Calculated properties

With HISS, we obtain for In₂CuAu₈(001) in Immm (17.7-Å-thick slab) (remark: doubtful: it includes the strain energy of another functional's geometry) a surface energy of 0.87 J m-2.
Calculations on In₅NP₄(112̄0) in R3m (6.1-Å-thick slab) with LDA (remark: doubtful: it includes the strain energy of another functional's geometry) yield a surface energy of 0.77 J m-2.
With vdW-DF-cx, we obtain for a (112̄0)-oriented surface of KPF₆ (potassium hexafluorophosphate) in R3̄ (7.3-Å-thick slab) (remark: doubtful: it includes the strain energy of another functional's geometry) a surface energy of 0.30 J m-2.
Calculations on Al₄Ag₂La₃(110) in C2/m (8.5-Å-thick slab) with SevenNet-l3i5 (machine-learned potential) yield a surface energy of 0.73 J m-2.
Calculations on IrMgRbCl₆(112̄0) in P312 (9.4-Å-thick slab) with HSE06 yield a surface energy of 0.37 J m-2.
Calculations on the (110) surface of Au4Ag in C2/m (10.3 Å film) with r2SCAN yield a surface energy of 1.12 J m-2.
With SCAN+rVV10, we obtain for a (100)-oriented surface of EuC₂ (europium dicarbide) in I4/mmm (3.8-Å-thick slab) (remark: doubtful: it includes the strain energy of another functional's geometry) a surface energy of 1.05 J m-2.
With rev-vdW-DF2, we obtain for SnIn₂Au₃(010) in P2₁/m (3.8-Å-thick slab) (remark: doubtful: it includes the strain energy of another functional's geometry) a surface energy of 0.60 J m-2.
Calculations on the (11-20) surface of GeSi5C2 in P3m1 (5.0 Å film) with mBEEF (remark: doubtful: it includes the strain energy of another functional's geometry) yield a surface energy of 0.95 J m-2.
With r2SCAN, we obtain for Bi₂LaSb₂(110) in Cmcm (8.8-Å-thick slab) (remark: doubtful: it includes the strain energy of another functional's geometry) a surface energy of 0.47 J m-2.
Calculations on the (100) surface of SnHg3Se4 in I-42m (12.5 Å film) with PBEsol yield a surface energy of 0.28 J m-2.
With HSE06, we obtain for D4-ordered silver antimony telluride(110) (12.0-Å-thick slab) (remark: doubtful: it includes the strain energy of another functional's geometry) a surface energy of 0.12 J m-2.
With r2SCAN, we obtain for Sc₂SiS(112̄0) in R3̄m (5.5-Å-thick slab) a surface energy of 1.54 J m-2.
With PET-OMat-S (machine-learned potential), we obtain for the (010) surface of Ca5LaN4 in C2/m (5.4 Å film) a surface energy of 0.88 J m-2.
With EAM (force field), we obtain for Mo₄W₂Ta₂Ti(100) in C2/m (6.4-Å-thick slab) a surface energy of 2.64 J m-2.
With PET-OMat-S (machine-learned potential), we obtain for the (100) surface of MgPbS2 in C2/m (22.5 Å film) a surface energy of 0.12 J m-2.
With HSE06, we obtain for fergusonite lanthanum niobate(110) in C2/c (4.9-Å-thick slab) a surface energy of 0.79 J m-2.
With HSEsol+SOC, we obtain for Al₂ZnPt₃Zr₃(010) in Amm2 (18.3-Å-thick slab) (remark: doubtful: it includes the strain energy of another functional's geometry) a surface energy of 2.37 J m-2.
With PBEsol, we obtain for the (110) surface of BaGeP2 in I-42d (5.1 Å film) a surface energy of 0.51 J m-2.
Calculations on the (110) surface of MnFe3Ni2 in P4mm (6.0 Å film) with PBEsol yield a surface energy of 2.36 J m-2.
With HSE06, we obtain for Zr₂S(112̄0) in P3̄m1 (7.0-Å-thick slab) (remark: doubtful: it includes the strain energy of another functional's geometry) a surface energy of 1.78 J m-2.
Calculations on Pt₂GdGe₂(100) in P4/nmm (6.4-Å-thick slab) with PET-OMat-S (machine-learned potential) yield a surface energy of 1.59 J m-2.
Calculations on GaIn₄As₅(100) in I4̄ (19.0-Å-thick slab) with MACE-MPA-0 (machine-learned potential) yield a surface energy of 0.70 J m-2.
Calculations on Au₃Y₂Ca(101) in P4/mmm (10.1-Å-thick slab) with r2SCAN+SOC yield a surface energy of 1.22 J m-2.
With HSE06, we obtain for Mn₃P(001) in Cmcm (8.6-Å-thick slab) (remark: not the ground state; doubtful: it includes the strain energy of another functional's geometry) a surface energy of 0.44 J m-2.
Calculations on a (112̄0)-oriented surface of CsIBr₂ (cesium dibromoiodide) in R3̄m (9.6-Å-thick slab) with PBEsol yield a surface energy of 0.08 J m-2.
Calculations on the (010) surface of Ca2AlBiO6 in P21/c (8.4 Å film) with TM (remark: doubtful: it includes the strain energy of another functional's geometry) yield a surface energy of 1.48 J m-2.
Calculations on the (001) surface of Mn6Co5Pt in Immm (18.2 Å film) with r2SCAN yield a surface energy of 2.39 J m-2.
With LDA, we obtain for Sn₆PdPt₂(101̄0) in P3̄m1 (15.7-Å-thick slab) (remark: doubtful: it includes the strain energy of another functional's geometry) a surface energy of 0.97 J m-2.
Calculations on PbAgLa(112̄0) in P6₃mc (4.9-Å-thick slab) with PET-OMat-S (machine-learned potential) yield a surface energy of 0.77 J m-2.
Calculations on SbVO₄(001) in P2₁/c (5.2-Å-thick slab) with PBEsol (remark: not the ground state) yield a surface energy of 0.14 J m-2.
Calculations on WTa₂Ge₆(001) in C222 (20.1-Å-thick slab) with r2SCAN yield a surface energy of 1.60 J m-2.